Calculated properties

Task: estimate the r²SCAN result for Ta4MoWC2N4 (Cm).
Answer: density 13.20 g/cm³, mean distance to the nearest neighbour 2.076 Å, lattice constant a 10.35 Å, lattice constant b 5.779 Å, lattice constant c 5.247 Å and β of the conventional cell 119.7 °